First-principles data

Q: What does r2SCAN+rVV10 give for Zn(H2PO4)2·2H2O [P2_1/c]?
A: The shear modulus is 25.8 GPa, the elastic modulus (E) is 66.7 GPa, the Poisson's ratio σ is 0.29, the density is 2.68 g/cc, the bulk modulus is 48.6 GPa and the Ranganathan–Ostoja-Starzewski anisotropy index is 0.85.

Q: What does HSE06 give for Cl3CsKNa [P2_1/m]?
A: The theoretical direct gap E_g^dir is 6.06 eV and the theoretical E_g^SOC is 6.05 eV.

Q: What does r2SCAN+U give for F6PuTi [P-1]?
A: The formation energy per atom is -3.9 eV per atom.

Task: estimate the r²SCAN result for monoclinic As2Co.
Answer: theoretical band gap E_g 0.2 eV
Measurements on it find a band gap of 0.35 eV (thermal gap, approximate).

Q: What does r²SCAN give for Ta3SiS6 [P63/mcm]?
A: The ħω_p is 2.63 eV, the rms electron group velocity at E_F is 4.45 ×10⁵ m/s, the product of electrical resistivity ρ and carrier mean free path λ is 32.4 ×10⁻¹⁶ Ω m², the minimum plasma energy ħω_p is 1.12 eV, the plasma frequency along the direction where it is highest is 3.12 eV and the ρ × λ (best axis) is 23.3 ×10⁻¹⁶ Ω m².

Task: estimate the r²SCAN result for BiSc6S3 [P21/m].
Answer: (ρλ)_max (worst transport axis) 83.5 ×10⁻¹⁶ Ω m²

Task: estimate the r²SCAN result for Mn4Nb5W [P4/mmm].
Answer: ħω_p 4.82 eV, rms electron group velocity at E_F 4.66 ×10⁵ m/s, product of electrical resistivity ρ and carrier mean free path λ 12.1 ×10⁻¹⁶ Ω m², minimum plasma energy ħω_p 4.28 eV, plasma frequency along the direction where it is highest 5.06 eV and ρ × λ (best axis) 10.6 ×10⁻¹⁶ Ω m²

Task: estimate the r²SCAN result for CoRb3Rh2S6 [C2/m].
Answer: density-of-states mass of conduction electrons 1.8 m₀, conduction band effective density of states N_c at 300 K 6.3e+19 cm⁻³, energy separation between the two lowest conduction bands 0.17 eV, hole effective mass m_p* 1.5 m₀, m_dh* 5.6 m₀ and valence band effective density of states N_v at 300 K 3.4e+20 cm⁻³